{"compound": "Ba4Au2O7", "space_group": "P21/c, No. 14", "method": "strained cells' levels (r2SCAN, without spin-orbit coupling)", "holes' deformation potential [eV]": 0.6}
{"compound": "kesterite Cu2ZnGeS4", "space_group": "I-4", "method": "strained cells' levels (r2SCAN, without spin-orbit coupling)", "holes' deformation potential [eV]": 1.9}
{"compound": "KBaSb", "space_group": "P-62m, No. 189", "method": "strained cells' levels (r2SCAN, without spin-orbit coupling)", "holes' deformation potential [eV]": 2.6}
{"compound": "Cd3BeS4", "space_group": "I-42m, No. 121", "method": "strained cells' levels (r2SCAN, without spin-orbit coupling)", "holes' deformation potential [eV]": 1.3}
{"compound": "ZnSbO2Cl", "space_group": "P21/m, No. 11", "method": "strained cells' levels (r2SCAN, without spin-orbit coupling)", "holes' deformation potential [eV]": 1.9}
{"compound": "TlBr2", "space_group": "Pnna, No. 52", "method": "strained cells' levels (r2SCAN, without spin-orbit coupling)", "holes' deformation potential [eV]": 2.3}
{"compound": "CuAlTe2", "space_group": "I-42d", "method": "strained cells' levels (r2SCAN, without spin-orbit coupling)", "holes' deformation potential [eV]": 1.2}
{"compound": "ternary skutterudite Ge3Ir2Se3", "method": "strained cells' levels (r2SCAN, without spin-orbit coupling)", "holes' deformation potential [eV]": 3.4}
{"compound": "chalcopyrite BeSnAs2", "system": "temperature: 900, bands: hse06, carriers: holes, doping: 19", "method": "strained cells' levels (r2SCAN, without spin-orbit coupling)", "holes' deformation potential [eV]": 2.2}
{"compound": "indium(II) bromide", "space_group": "Pnna, No. 52", "method": "strained cells' levels (r2SCAN, without spin-orbit coupling)", "holes' deformation potential [eV]": 4.3}
{"compound": "Cu2Al2Te3Se", "space_group": "C2", "method": "strained cells' levels (r2SCAN, without spin-orbit coupling)", "holes' deformation potential [eV]": 1.3}
{"compound": "CuZn2AlTe4", "space_group": "I-42m, No. 121", "method": "strained cells' levels (r2SCAN, without spin-orbit coupling)", "holes' deformation potential [eV]": 1.5}
{"compound": "Al4SiC4", "space_group": "Pnma, No. 62", "system": "temperature: 900, bands: hse06, carriers: holes, doping: 19", "method": "strained cells' levels (r2SCAN, without spin-orbit coupling)", "holes' deformation potential [eV]": 4.5}
{"compound": "BiInO3", "space_group": "Pna21", "method": "strained cells' levels (r2SCAN, without spin-orbit coupling)", "holes' deformation potential [eV]": 1.7}
{"compound": "spinel MgSc2Te4", "method": "strained cells' levels (r2SCAN, without spin-orbit coupling)", "holes' deformation potential [eV]": 1.0}
{"compound": "ordered ZnSe0.25S0.75", "space_group": "Pmm2, No. 25", "system": "temperature: 600, bands: hse06, carriers: holes, doping: 19", "method": "strained cells' levels (r2SCAN, without spin-orbit coupling)", "holes' deformation potential [eV]": 2.3}